With PBEsol on r²SCAN+rVV10 geometries, we obtain for a free-standing rutile (P42/mnm) SnO$_2$(110) slab with 8 cation layers (adsorbate-free) (remark: not checked against measurements) a surface energy σ (mean of both faces) of 1.16 J m⁻², an E − E$_{bulk}$(rutile, P42/mnm) of 194.5 meV per cation and a magnitude of the vacuum-level step across the film of 0.00 eV.

With PBE0-D3(BJ)//ωB97X-D3(BJ), we obtain for the gas-phase dissociative electron attachment e⁻ + NF2Br → NF2⁻ + Br (remark: not checked against measurements) a reaction threshold energy from thermochemistry at 0 K of 0.12 eV.

With ωB97X-D3(BJ), we obtain for gaseous BMe2(NH3)⁻ (singlet, in loosely held pieces, anion of: amminedimethylboron) (remark: the ion is at best metastable) a zero-point energy of 2.932 eV.

With transition-state theory on optB88-vdW//r²SCAN+rVV10, we obtain for the reaction Ru(EtCp)2 → C14H17Ru* + H* (by C-H scission; Ru(EtCp)2 = bis(ethylcyclopentadienyl)ruthenium) at a full inhibitor layer of hexamethyldisilazane (bound by SiMe3(NHSiMe3) → Si2C6H18N* + ½ H2; 1.9 per nm²), less one molecule per cell, on clean (0001) facet of Ru (A = 1.57 nm², P = 10 Pa) (remark: not checked against measurements; a higher saddle may lie on the way; other bonds change too; with estimated vibrations) a decadic logarithm of the reverse reaction rate constant, k in s⁻¹, at 250 °C of 8.2 and a log10 of the reaction probability per impingement at T = 250 °C of 0.0.

Calculations on the face-centred cubic Cu(111) contact with a 3-atomic-layer rocksalt-structure TiN(111) interlayer, N-terminated (bottom-up layer order, 13:9:13 surface meshes in the common cell, largest strain 1%, in-plane misorientation of close-packed rows 14° between layers 1 and 2 and 14° between layers 2 and 3, crystal axes of the two leads aligned) with DFT (r2SCAN) (remark: an idealized interface) yield a net sheet charge density of the lower Cu (Bader partitioning) of 5.8 e/nm², a net Bader charge per unit area of the TiN of -11.5 e/nm² and a top Cu net Bader charge per unit interface area of 5.8 e/nm².

Calculations on a nearest-neighbor N$_{\mathrm{O}}$–H$_{\mathrm{i}}$ pair in monoclinic hafnium oxide (3-fold Hf-coordinated O site, mean distance 2.08 Å, total magnetic moment 1 μB for q = +3 and 0 μB for q = +2, metastable configuration for q = +3) with HISS (remark: it has rearranged away from the named sites; one charge is never the lowest (negative U); the pair isn't bound at some charges; such values missed their lab check) yield an emission bandwidth at 0 K for electron capture by a center of charge +3 of 0.64 eV.

Calculations on a Si atom (bonded to 3 O at 1.63 to 1.64 Å and 1 Si at 2.38 Å; 1.4 Å from the defect's centre; 5.4 Å into the amorphous SiO2 from the interface) at an O vacancy (charge 0; 4.7 Å into the amorphous SiO2 from the interface) in a stack of SiO$_2$/Si(110) interface with HSE06 ΔSCF (remark: atoms' shifts narrowly missed their lab check; one small model of the interface; the frozen core made Si's shifts 12% too large in test molecules) yield a change in the same atom's Si 2p binding energy on introducing the defect of -0.72 eV.

Calculations on a nearest-neighbor O$_{\mathrm{C}}$–O$_{\mathrm{C}}$ pair in 4H-silicon carbide (4H polytype, charge -1, spin 1/2, on the hexagonal site of C and the hexagonal site of C, about C1 symmetry, nucleus: Si with 3 C at 1.90 to 1.95 Å, 2.98 Å from the atom with the most spin) with hybrid DFT (HSE06) (remark: the isotropic part lacks core polarization) yield a smallest-magnitude principal value of the ²⁹Si hyperfine tensor of -142 MHz, an intermediate-magnitude principal value of the ²⁹Si hyperfine tensor of -145 MHz and a silicon-29 hyperfine interaction along the principal axis of strongest coupling of -181 MHz.

With r²SCAN on r²SCAN+rVV10 geometries, we obtain for an F atom (bonded to Si of the surface) of reacted F2 (split into FHO (with OH from the slab, with no bond to the surface) and F (on Si)) on α-SiO$_2$(0001) (quartz) with 9.7 geminal Si–OH groups per nm² (0.70 nm⁻² coverage) (remark: other products may be lower) a Bader charge on F in the ground state of -0.84 e, an atoms-in-molecules (AIM) charge on F with the core vacancy present and its charge counted of -0.02 e and a Bader electrons gained by the adsorbate upon core-hole creation (overestimates the charge transfer) of 0.17.

With r²SCAN+rVV10, we obtain for antipolar orthorhombic (Pbca) Hf0.5Zr0.5O2 with Ti on 6.25% of the cation sites (clamped to the polar phase's (111) plane at -1% biaxial strain, in its own lowest orientation, one quasi-random Hf15Zr15Ti2O64 cell) a crystal volume per cation-sublattice site of 32.66 Å³ and an in-plane film stress, averaged over the two in-plane directions (tensile > 0) of -2.9 GPa.

With r²SCAN+rVV10, we obtain for W (single atom) / free-standing pristine 1L GaSe (remark: this method missed its lab check; the top is a crossing of two electronic states) an E$_{TS}$ − E$_{free}$ atom for penetration through the sheet of -0.65 eV and a saddle-point energy for W permeation through the sheet, relative to bulk W of 7.71 eV.

With ωB97X-D3(BJ), we obtain for gaseous OEt⁺ (singlet, rearranged, cation of: ethoxyl radical) a charge on the O atom from Hirshfeld population analysis (HPA) of 0.00 e.